formula; space group; theory; remark; ΔEf [eV atom⁻¹]
HfO8Sn3; Immm; r²SCAN; -; -2.33
FeIr7; Fm-3m; vdW-DF2; "not the ground state; doubtful: it includes the strain energy of another functional's geometry"; 0.09
Ga4Se3S; Cm; BEEF-vdW; -; -0.63
rhombohedral perovskite AlBiO3; -; LDA; -; -2.46
Hf3InSc5; Imm2; MACE-MPA-0 (machine-learned potential); -; -0.04
Br6CdInTl; P312; r²SCAN; -; -1.14
CHfNbSn; P-3m1; MS-PBEl; -; -0.67
Co4IrSc; F-43m; SevenNet-l3i5 (machine-learned potential); -; -0.23
Se5Te2Zn7; R3m; PBEsol; -; -0.57
GeInN2Ta4; P-6m2; r²SCAN; -; -0.53
KYO2; P63/mmc; PBEsol; -; -2.87
AsIn4N3; Pmm2; r²SCAN; -; -0.03
O3SrZn2; Immm; r2SCAN+D4; -; -2.10
HfPtSi; F-43m; r²SCAN; -; -1.13
Al4MoPt2Ti; Pmmm; r2SCAN+SOC; -; -0.64
ordered CaSn2Se0.5S2.5; Cmmm; mBEEF; -; -0.98
AsHf2Nb; P4/mmm; rSCAN; doubtful: it includes the strain energy of another functional's geometry; -0.53
HfScW4; F-43m; HSE06; doubtful: it includes the strain energy of another functional's geometry; -0.01
ordered HfGa0.5Al0.5; Fm-3m; PBEsol; -; -0.24
MgGa2S2Te2; C2; r2SCAN+rVV10; -; -0.83
C4MoTi3; I4/mmm; PET-MAD-S 1.6 (machine-learned potential); -; -0.84
AlHRbSb; P3m1; WC; -; -0.35
K2NaP; F-43m; PET-OMat-S (machine-learned potential); -; -0.20
Al2Mg5Ti; C222; SCAN; doubtful: it includes the strain energy of another functional's geometry; 0.00
Al2AuNb; P4/mmm; MS0; -; -0.41
ordered Mg0.5Zn0.5PbTe2; R3m; LDA; -; -0.32
InMg2N; R-3m; SevenNet-l3i5 (machine-learned potential); -; -0.44
PtV7; I4/mmm; r2SCAN+SOC; -; -0.28
AsOCl; P4/nmm; r2SCAN+D3(BJ); -; -0.86
Cs2S4SrZn2; C2/m; optB86b-vdW; doubtful: it includes the strain energy of another functional's geometry; -1.41
Sc3Zr; P-6m2; r2SCAN-L; -; 0.00
ordered RbIBr1.5Cl0.5; R3m; r²SCAN; -; -1.23